DFT results

Q: What does DFT (r2SCAN) give for BaAu2SnSe4 in C2221, No. 20?
A: The modulus of rigidity (G) is 12 GPa and the tensile modulus is 31 GPa.

Task: estimate the DFT (r2SCAN) result for La3BiMgO4 in I4mm.
Answer: modulus of rigidity (G) 47 GPa and tensile modulus 120 GPa